DFT results

Crystal, Space group, System, Functional, Remark, Result
BeSnP2O8, C2, -, r2SCAN, -, heat of formation -2.30 eV/atom
WZr2N2, P4/nmm, spin-orbit: if heavy, "the bands' velocities (r²SCAN, with PBEsol's spin-orbit correction)", -, "plasma frequency (r2SCAN, with any SOC correction) 5.32 eV"
AlW3, Pm-3n, -, r2SCAN, -, ρ_calc 15.63 g/cm3; energy relative to competing phases -13 meV atom⁻¹; cohesive energy (E_coh) 6.96 eV/atom; density of states at the Fermi level 0.39 per eV per atom
Ti3PbO7, P21/m, -, r²SCANh, without LO-TO splitting, maximum zone-center phonon frequency (no LO-TO splitting) 842 cm^-1